| Formula | Case | Method | Remark | Zn 2p3/2 BE shift from the substrate signal [eV] |
|---|---|---|---|---|
| hydroxyl-terminated wurtzite ZnO(0001) with bridging OH at a surface density of 5.6 nm⁻² | surface Zn atom (bonded to 4 O; 1.3 Å below the adsorbate-free surface's top heavy atom; one of 2 alike) beside reacted iPrOH (split into C3H7O (on Zn) and H (on O)), coverage 0.92 per nm² | PBEsol ΔSCF on r2SCAN+rVV10 geometries | the slab has an unscreened polarization field; the slab's own field lowers the top's lines by roughly 0.2 eV against the substrate's; other products may be lower | 0.56 |